First-principles data

Formula & Case & Method & Remark & Result \\
\hline
hydroxylated bixbyite In2O3(111), with 3.4 bridging OH per nm² & C atom (in CH4GaO; bonded to 3 H and Ga) of the adsorbed product of the step O-GaMe2* + H2O → O-GaMe(OH)* + CH4 (earlier: GaMe3 binds at O-H and loses Me as CH4), coverage 0.56 per nm² & r2SCAN ΔSCF on r2SCAN+rVV10 geometries & not checked against measurements; the product may have lower forms & C 1s XPS chemical shift vs. gas-phase Ga(CH3)3 (C bonded to 3 H and Ga) -1.15 eV; initial-state C 1s CLS vs. C bonded to 3 H and Ga in gas-phase GaMe3 -0.21 eV; screening contribution to the C 1s CLS relative to gas-phase trimethylgallium (C bonded to 3 H and Ga) -0.94 eV \\
Au at the coincidence interface of Cu(111) with Ta-terminated trigonal Ta2N(0001) & one solute atom per 0.72 nm², matched at 13:9 surface cells, rotated by 13.9°, Ta2N strained by -1.2% and -1.2% & DFT (r2SCAN) & this method missed its lab check; an idealized interface, with no sites tried inside the Ta2N; the conductor would break within itself first & Rice-Wang embrittlement energy per solute atom, signed negative for embrittlers and positive for cohesion enhancers, solute ending up on the Ta2N fracture surface -0.68 eV; ΔW_sep (solute on the Ta2N fracture surface) -0.15 J/m2 \\